the V-Ru-Rh compound V4RuRh4 in I4/mmm was studied in r²SCAN, where its states at the Fermi level per eV per atom of its element (V 3d) equals 1.28, its states at the Fermi level per eV per atom of its element (Ru 4d) equals 0.46 and its states at the Fermi level per eV per atom of its element (Rh 4d) equals 0.44. Within r²SCAN, the barium palladium indium arsenide Ba2Pd6InAs in R-3m is found to have a states at the Fermi level per eV per atom of its element (Ba 5d) of 0.081, a states at the Fermi level per eV per atom of its element (Pd 4d) of 0.15, a states at the Fermi level per eV per atom of its element (In 5s) of 0.002, a states at the Fermi level per eV per atom of its element (In 5p) of 0.085, a states at the Fermi level per eV per atom of its element (As 4s) of 0.002 and a states at the Fermi level per eV per atom of its element (As 4p) of 0.29. Within r²SCAN, Y2ScIn3 in P4/mmm is found to have a states at the Fermi level per eV per atom of its element (Y 4d) of 0.69, a states at the Fermi level per eV per atom of its element (Sc 3d) of 0.88, a states at the Fermi level per eV per atom of its element (In 5s) of 0.059 and a states at the Fermi level per eV per atom of its element (In 5p) of 0.18. Within r2SCAN+rVV10, CsYbInSe3 in Cmcm is found to have a states at the Fermi level per eV per atom of its element (Yb 5d) of 0.022, a states at the Fermi level per eV per atom of its element (Yb 4f) of 2.81, a states at the Fermi level per eV per atom of its element (In 5s) of 0.13, a states at the Fermi level per eV per atom of its element (In 5p) of 0.042 and a states at the Fermi level per eV per atom of its element (Se 4p) of 0.050. Within r²SCAN, the Ba-Cu-Zn compound Ba2Cu4Zn5 in C2/m is found to have a states at the Fermi level per eV per atom of its element (Ba 5d) of 0.85, a states at the Fermi level per eV per atom of its element (Cu 3d) of 0.080 and a states at the Fermi level per eV per atom of its element (Zn 3d) of 0.006. Within r²SCAN, SrZn3Ga2 in C2/m is found to have a states at the Fermi level per eV per atom of its element (Sr 4d) of 0.40, a states at the Fermi level per eV per atom of its element (Zn 3d) of 0.011, a states at the Fermi level per eV per atom of its element (Ga 4s) of 0.028 and a states at the Fermi level per eV per atom of its element (Ga 4p) of 0.52. the Ca-Zn-In compound CaZn2In in Pmma was studied in r²SCAN, where its states at the Fermi level per eV per atom of its element (Ca 3d) equals 0.40, its states at the Fermi level per eV per atom of its element (Zn 3d) equals 0.008, its states at the Fermi level per eV per atom of its element (In 5s) equals 0.076 and its states at the Fermi level per eV per atom of its element (In 5p) equals 0.45. the Pr-Os compound Pr3Os in Pnma was studied in r²SCAN, where its states at the Fermi level per eV per atom of its element (Pr 5d) equals 0.92 and its states at the Fermi level per eV per atom of its element (Os 5d) equals 0.42. Within r2SCAN+rVV10, the Pt-Au-Bi compound PtAuBi4 in P21/c is found to have a states at the Fermi level per eV per atom of its element (Pt 5d) of 0.27, a states at the Fermi level per eV per atom of its element (Au 5d) of 0.14, a states at the Fermi level per eV per atom of its element (Bi 6s) of 0.051 and a states at the Fermi level per eV per atom of its element (Bi 6p) of 0.54. Within r²SCAN, ZrNiZn11 in C2/m is found to have a states at the Fermi level per eV per atom of its element (Zr 4d) of 1.06, a states at the Fermi level per eV per atom of its element (Ni 3d) of 0.60 and a states at the Fermi level per eV per atom of its element (Zn 3d) of 0.008. Within r²SCAN, YScCr2Si2C in Cm is found to have a states at the Fermi level per eV per atom of its element (Y 4d) of 0.40, a states at the Fermi level per eV per atom of its element (Sc 3d) of 0.51, a states at the Fermi level per eV per atom of its element (Cr 3d) of 0.61, a states at the Fermi level per eV per atom of its element (Si 3p) of 0.10 and a states at the Fermi level per eV per atom of its element (C 2p) of 0.054. the barium silver gallium nitride Ba2AgGaN in P21/m was studied in r2SCAN+rVV10, where its states at the Fermi level per eV per atom of its element (Ba 5d) equals 0.46, its states at the Fermi level per eV per atom of its element (Ag 4d) equals 0.033, its states at the Fermi level per eV per atom of its element (Ga 4s) equals 0.065, its states at the Fermi level per eV per atom of its element (Ga 4p) equals 0.39 and its states at the Fermi level per eV per atom of its element (N 2p) equals 0.22. W2SiP in P4mm was studied in r²SCAN, where its states at the Fermi level per eV per atom of its element (W 5d) equals 0.42, its states at the Fermi level per eV per atom of its element (Si 3p) equals 0.076 and its states at the Fermi level per eV per atom of its element (P 3p) equals 0.096. the La-Ir-Ga-Sn compound La2Ir4GaSn3 in P-4m2 was studied in r²SCAN, where its states at the Fermi level per eV per atom of its element (Sn 5p) equals 0.42. Within r²SCAN, TiTaB in Cmcm is found to have a states at the Fermi level per eV per atom of its element (Ti 3d) of 1.15, a states at the Fermi level per eV per atom of its element (Ta 5d) of 1.08 and a states at the Fermi level per eV per atom of its element (B 2p) of 0.14. SbTe in P-3m1 was studied in r2SCAN+rVV10, where its states at the Fermi level per eV per atom of its element (Sb 5s) equals 0.001, its states at the Fermi level per eV per atom of its element (Sb 5p) equals 0.023, its states at the Fermi level per eV per atom of its element (Te 5s) equals 0.003 and its states at the Fermi level per eV per atom of its element (Te 5p) equals 0.008. CrMn2ZnN in P4/mmm was studied in r²SCAN, where its states at the Fermi level per eV per atom of its element (Cr 3d) equals 0.32, its states at the Fermi level per eV per atom of its element (Mn 3d) equals 0.21, its states at the Fermi level per eV per atom of its element (Zn 3d) equals 0.009 and its states at the Fermi level per eV per atom of its element (N 2p) equals 0.034. Within r²SCAN, the bismuth platinum aluminum oxide BiPtAlO6 in P-31c is found to have a states at the Fermi level per eV per atom of its element (Bi 6s) of 0.005, a states at the Fermi level per eV per atom of its element (Bi 6p) of 0.001, a states at the Fermi level per eV per atom of its element (Pt 5d) of 0.16, a states at the Fermi level per eV per atom of its element (Al 3p) of 0.001 and a states at the Fermi level per eV per atom of its element (O 2p) of 0.065. NbIr in P21/m was studied in r²SCAN, where its states at the Fermi level per eV per atom of its element (Nb 4d) equals 0.68 and its states at the Fermi level per eV per atom of its element (Ir 5d) equals 0.36. Within r²SCAN, SrCa2Ga2Si2 in Immm is found to have a states at the Fermi level per eV per atom of its element (Sr 4d) of 0.37, a states at the Fermi level per eV per atom of its element (Ca 3d) of 0.23, a states at the Fermi level per eV per atom of its element (Ga 4s) of 0.029, a states at the Fermi level per eV per atom of its element (Ga 4p) of 0.18 and a states at the Fermi level per eV per atom of its element (Si 3p) of 0.15. the bismuth tin selenide Bi3SnSe6 in P21/m was studied in r2SCAN+rVV10, where its states at the Fermi level per eV per atom of its element (Bi 6s) equals 0.028, its states at the Fermi level per eV per atom of its element (Bi 6p) equals 0.066, its states at the Fermi level per eV per atom of its element (Sn 5s) equals 0.54, its states at the Fermi level per eV per atom of its element (Sn 5p) equals 0.26 and its states at the Fermi level per eV per atom of its element (Se 4p) equals 0.30. the Ba-Cu-Al compound Ba3Cu4Al2 in C2/m was studied in r²SCAN, where its states at the Fermi level per eV per atom of its element (Ba 5d) equals 0.76, its states at the Fermi level per eV per atom of its element (Cu 3d) equals 0.13 and its states at the Fermi level per eV per atom of its element (Al 3p) equals 0.89. VMn4Ru in C2 was studied in r²SCAN, where its states at the Fermi level per eV per atom of its element (V 3d) equals 1.22, its states at the Fermi level per eV per atom of its element (Mn 3d) equals 0.63 and its states at the Fermi level per eV per atom of its element (Ru 4d) equals 1.03. Within r²SCAN, Ba3PdCu in P21/m is found to have a states at the Fermi level per eV per atom of its element (Ba 5d) of 0.74, a states at the Fermi level per eV per atom of its element (Pd 4d) of 0.082 and a states at the Fermi level per eV per atom of its element (Cu 3d) of 0.047.